First-principles data

Calculations on intermetallic Ag$_9$ZnIn$_2$ (P4/mmm, #123) with HISS yield a density of states within about 0.4 eV of the Fermi energy of 0.243 states/eV per atom.

With MS0, we obtain for intermetallic Sc$_2$PtPd (P4/mmm, #123) a density of states within about 0.4 eV of the Fermi energy of 0.560 states/eV per atom.

With HSE06, we obtain for intermetallic ZnIn$_4$Ga$_5$ (P1, #1) a density of states within about 0.4 eV of the Fermi energy of 0.354 states/eV per atom.

With HSE06, we obtain for Li₂UTe₃ (010) (C2/m, No. 12) (film thickness 6.4 Å) a largest atomic spin magnetic moment of 2.300 Bohr magnetons.